{"compound": "cubic Dy2O3", "system": "point defect Ta_{i}", "method": "DFT-HSE06", "d_min(Ta–O), q = +5 [Å]": 1.97, "d_min(Ta–O), q = +4 [Å]": 2.03, "d_min(Ta–O), q = +3 [Å]": 2.11, "d_min(Ta–O), q = +2 [Å]": 2.20, "d_min(Ta–O), q = +1 [Å]": 2.24, "d_min(Ta–O), q = 0 [Å]": 2.27}
{"compound": "gas-phase dissociative electron attachment e⁻ + TiCl(OEt) → TiCl + OEt⁻", "method": "ωB97M-V//ωB97X-D3(BJ)", "remark": "not checked against measurements", "0 K thermochemical threshold energy [eV]": 3.18}
{"compound": "surface reaction Al(CH3)3(ads) → Al(CH3)2(ads) + CH3(ads) on Mo(110) at an initial CH3 coverage of 7.1 nm⁻²", "system": "periodic surface cell of 1.12 square nanometres", "method": "r2SCAN+rVV10//rev-vdW-DF2", "remark": "the same calculation in rev-vdW-DF2 missed its lab check on clean surfaces' barriers; the layer rearranges into a higher form than its reference, and a lower one may exist; getting through the layer probably has a higher barrier", "activation barrier relative to the adsorbed reactant [eV]": 0.58, "TS energy vs. gas-phase reactant [eV]": -0.07}
{"compound": "reaction Ir(EtCp)* → Ir(cyclo[C(CHCH3)CHCHCHCH])* + H* on Si-terminated IrSi(011) (axes b < a < c)", "method": "RPBE//rev-vdW-DF2", "remark": "this method puts whole depositions too far uphill", "reaction energy with each species adsorbed separately [eV]": 0.20}
{"compound": "TaSi2", "space_group": "P6222", "system": "Ag migration by the interstitial mechanism", "method": "PBEsol on r2SCAN geometries", "remark": "not checked against measurements", "migration barrier in all three dimensions [eV]": 0.83, "formation energy of the highest transition state for Ag migration, referenced to bulk Ag [eV]": 6.23}
{"compound": "the aqueous cleavage of the Si-H bond of SiH(SiH3)2-H (a cluster model of silicon) by two HF", "system": "3 further explicit waters, etchant at 1 mol/L, its parts already together, associative path", "method": "r2SCAN-D4/SMD//B3LYP-D4", "remark": "this method missed its lab check; in ωB97M-V/SMD it lies below a neighboring minimum, so is no barrier from that side", "ΔG(TS2, Si–H cleavage + H transfer) vs. separated reactants at 25 °C [kJ/mol]": 77.9}
{"compound": "otherwise H-covered 4H-SiC(0001) with bilayer steps", "system": "reaction H(g) + SiH3* → SiH2* + H2(g) (abstraction by a radical) at a surface C atom at a step's edge, a neighbouring C bears H, 2.62 nm² cell", "method": "RPBE//r2SCAN+rVV10", "remark": "not checked against measurements", "E(separated products) − E(separated reactants) [eV]": -0.85, "energy of reaction from isolated reactants to adsorbed products, before any product desorbs [eV]": -0.85, "ΔE_des of the gaseous product [eV]": 0.00}
{"compound": "Ni2Si", "space_group": "Pnma", "system": "off-center O on Si's site", "method": "r2SCAN + defect scattering theory", "remark": "not checked against measurements", "orientationally averaged specific residual resistivity (dilute limit) [μΩ cm per at.%]": 29.6, "dilute-limit defect resistivity per at.% for current along a [μΩ cm per at.%]": 28.8, "b-axis residual resistivity per atomic percent in the dilute limit [μΩ cm per at.%]": 27.1, "specific residual resistivity along the c axis (dilute limit) [μΩ cm per at.%]": 33.0}
{"compound": "(2,4-dimethylpentadienyl)(ethylcyclopentadienyl)ruthenium adsorbed on bare Cu2O(111)", "system": "adsorbed without dissociation, 0.81/nm²", "method": "r2SCAN+rVV10", "remark": "the surface is metastable, as it has a lower form", "Bader charge on the adsorbate (net, positive for electron loss) [e]": 0.17, "adsorbate-induced shift of the vacuum level [eV]": -1.73}
{"compound": "diamond cubic Si", "space_group": "Fd-3m", "system": "Pd on Si's site, neutral, 1e20 defects/cm³", "method": "r2SCAN + T-matrix and Boltzmann transport", "remark": "this method missed its lab check; rough, as its electronic state depends on the k-points; rough, as an atom is too loosely held to be harmonic", "k_L (T = 200 K) [W/m·K]": 34.8, "k_L (T = 400 K) [W/m·K]": 27.7, "k_L (T = 600 K) [W/m·K]": 22.6}
{"compound": "free pair of neutral potassium and iridium atoms", "system": "lowest state found, E(AB) − E(A) − E(B)", "method": "scalar-relativistic CCSD(T)", "remark": "not checked against measurements", "potential energy of interaction with the atoms 0.9 Å apart [eV]": 227.8}
{"compound": "a free-standing (110) film of 4 cation layers cut from monoclinic (P21/c) ZrO2", "system": "bare", "method": "r2SCAN+rVV10", "remark": "not checked against measurements", "⟨q_Bader⟩ of cations in cation layer 1 (surface layer = 1, average of both faces) [e]": 2.59, "⟨q_Bader⟩ of cations in cation layer 2 (surface layer = 1, average of both faces) [e]": 2.64}
{"compound": "gaseous MgCpBr", "system": "name: bromo(cyclopentadienyl)magnesium", "method": "ωB97M-V//ωB97X-D3(BJ)", "remark": "not checked against measurements", "IP_vert [eV]": 9.21, "adiabatic IE [eV]": 8.78, "EA_adiab [eV]": 0.28, "vertical electron detachment energy of the anion [eV]": 1.11}
{"compound": "breaking of the Si-Ge bond in a cluster model of SiGe, SiH(GeH3)(OH)-GeH3, on reaction with HF2⁻ in the aqueous phase", "system": "explicit solvation by 3 further H2O, 1 mol dm⁻³ etchant, associative mechanism as an alternative to the lowest route found", "method": "LC-ωPBE-D3(BJ)/SMD//B3LYP-D4", "remark": "this method missed its lab check; ωB97M-V's barriers for Ge and SiGe are far above those from measured etch rates", "Gibbs energy of activation at 25 °C taken as the largest increase from the reactants or any preceding minimum [kJ/mol]": 88.1}
{"compound": "Hf solute at the Σ5(310)[001] STGB in fcc Cu", "system": "0.81 nm² per solute atom", "method": "DFT-r2SCAN", "remark": "not checked against measurements", "free surface segregation energy E_seg (bulk Cu substitutional reference, most stable site on either fracture surface, exothermic negative) [eV]": -0.28}
{"compound": "Cl adatom on clean IrO2(110)", "system": "at an adsorbate coverage of 0.83 per square nanometre", "method": "r2SCAN+rVV10", "remark": "this method missed its lab check; the thin slab distorts", "adsorption energy, negative when adsorption is favourable [eV]": -3.48, "E(adsorbate/surface) − E(surface) − ½E(Cl2) [eV]": -2.17}